Computed values

[DFT (r2SCAN)] MgAl2Si2 in P-3m1: formation energy per atom = -0.02 eV/atom
[DFT (r2SCAN)] orthorhombic Li2MgSiS4 in Pnma, orthorhombic: formation energy per atom = -1.24 eV/atom
[linear response in PBEsol] LiIn2 in F-43m: λ_e-ph = 0.59
[DFT (r2SCAN)] ZnICl in Pna21, temperature: 300: phonon MFP at 50% of cumulative κ_L at 300 K from the Boltzmann transport equation with r2SCAN = 10.9 nm
[r2SCAN+rVV10] vacancy-ordered double perovskite Cs2PdBr6 in Fm-3m, cubic: formation energy per atom = -1.19 eV/atom
[r2SCAN+rVV10] monoclinic Hg2Sn3S8 in C2/m, monoclinic: atomic volume = 23.1 Å^3/atom
[r2SCAN+rVV10] HfZrSiI2 in P3m1: smallest principal value of ħω_p = 0.56 eV, α_sol (flat surface) = 60 %, quasi-static Q_LSPR (−ε_1/ε_2) at 633 nm = 0.00, reflectivity at 633 nm = 23 %
[r2SCAN with independent particles and r2SCAN's gap, at long wavelengths] RbGa3 in I-4m2: static birefringence Δn (IPA) = 0.698, index of refraction n(λ → ∞) at the independent-particle level = 5.17